Computed values

BaHfP2(11-20) surface [No. 166], slab thickness = 9.7 Å / r²SCAN / density of states N(E) averaged over approximately EF ± 0.2 eV: 0.140 states/eV per atom
Ag7AlAu3 [No. 143], neutral Al-on-Au antisite defect, 33-atom supercell, referenced to the pure elements / PET-OMAD-S (machine-learned potential) / defect formation enthalpy ΔHf: -0.44 eV
Ag2BaIn2Mg [No. 12], substitutional Rb impurity at the Ba site, 1/4 substitution / HSE / density of states N(E) averaged over approximately EF ± 0.4 eV: 0.389 states/eV per atom
Cu2In2SSe5Sr2 [No. 8] / PET-OMat-S (machine-learned potential) / isotropic shear modulus μ (Hill approximation): 14.52 GPa / Young's modulus (Voigt–Reuss–Hill average): 38.10 GPa / highest zone-center phonon frequency of the computed cell: 229.5 cm^-1 / energy of mixing ΔE_mix (reference states: SrCuInS3 and SrCuInSe3, both in space group Cmcm): 3.777 meV atom⁻¹ / Poisson's ratio (Voigt–Reuss–Hill average): 0.312 / longitudinal wave speed cL in a polycrystal: 3.091 km s⁻¹
KLuO2(11-20) surface [No. 166], slab thickness = 6.7 Å / HSE / surface energy γ: 1.14 J m-2
MoPdTi2(110) surface [No. 225], slab thickness = 11.0 Å / HSE / calculated band gap: 0.00 eV
KLiSbTl(11-20) surface [No. 160], slab thickness = 4.7 Å / r²SCAN / surface energy γ: 0.33 J m-2
GaPd4Sn3Y2 [No. 115], neutral Pd vacancy (site 3 of 3), 30-atom supercell / HSE / density of states N(E) averaged over approximately EF ± 0.4 eV: 0.435 states/eV per atom
Ba2GaSr(110) surface [No. 123], slab thickness = 14.5 Å / r²SCAN / surface energy γ: 0.41 J m-2
FeRu2Ta [No. 225] / PBEsol+SOC / density of states N(E) averaged over approximately EF ± 0.2 eV: 0.661 states/eV per atom / maximum spin magnetic moment on a single atom: 3.135 μ_B / maximum absolute site-resolved orbital moment m_orb: 0.087 μ_B
ZnIn6SiN8 [P-42m], Al substituting for Si, 1 in 4 / r²SCAN (remark: doubtful) / net magnetic moment of the simulation cell (spin only): 1 μ_B
HfS3SeZr [No. 12] / r2SCAN+rVV10 (remark: doubtful) / effective mass of electrons: 0.59 m_e